Computed values

At the r2SCAN meta-GGA level, the V_C–B complex in WC [#187] (B coordinated by 6 W and 2 C) shows a shortest B-W interatomic distance of 2.22 Å, a shortest B-C interatomic distance of 2.84 Å and a distance from B to the nearest ideal C lattice site (vacant) of 0.00 Å.